Computed values

We ran HSE06 on Co$_\text{i}$ in alpha-Al$_{2}$O$_{3}$ in R$\bar{3}$c (charge +2, spin 3/2, about Ci symmetry, nucleus: O with 4 Al at 1.90 to 2.08 Å and 1 Co at 1.99 Å, 1.99 Å from the atom with the most spin, mean of 4 alike) and found that its principal ¹⁷O hyperfine value (smallest in size) is -9.69 MHz, its principal ¹⁷O hyperfine value (middle in size) is -11.6 MHz, its principal ¹⁷O hyperfine value (largest in size) is -22.5 MHz and its core-polarization part of the isotropic ¹⁷O hyperfine coupling is 2.90 MHz.
We ran HSE06 on Ta$_\text{Hf}$ in o-HfO$_{2}$ in Pca2$_{1}$ (charge 0, spin 1/2, about C1 symmetry, nucleus: O with 2 Hf at 2.04 to 2.15 Å and 1 Ta at 2.10 Å, 2.1 Å from the atom with the most spin) (remark: the electron may be partly the host's own) and found that its principal ¹⁷O hyperfine value (smallest in size) is -0.91 MHz, its principal ¹⁷O hyperfine value (middle in size) is 5.18 MHz, its principal ¹⁷O hyperfine value (largest in size) is 6.32 MHz and its core-polarization part of the isotropic ¹⁷O hyperfine coupling is -0.10 MHz.